Simulation summary

Co1 Pd1 [P4/mmm, #123]
functional: DFT-r2SCAN
bare Drude plasma energy: 6.92 eV
unscreened plasma energy (minimum over polarisation directions): 6.63 eV
localised surface plasmon Q factor (−ε_1/ε_2) for 633 nm light: 0.63
absorptance averaged over the solar spectrum in the opaque limit: 30 %
visible light transmittance of a 10 nm film: 21 %
hyperbolic window width: 0.00 eV

Bi1 Br6 In1 Na2 [R3, #146]
functional: r²SCAN+rVV10 shifted to the HSE06 gap
n(0): 2.09
high-frequency dielectric constant: 4.38
optical constant n at 589 nm: 2.24
long-wavelength birefringence: 0.005
double refraction for 589 nm light: 0.011
Abbe number: 8.3

As2 Ca3 [P-3m1, #164]
functional: r²SCAN+rVV10
cell volume per atom: 28.0 Å^3/atom

Co4 S8 Sn1 [F-43m, #216]
functional: DFT-HSE06
calculated band-gap energy: 1.44 eV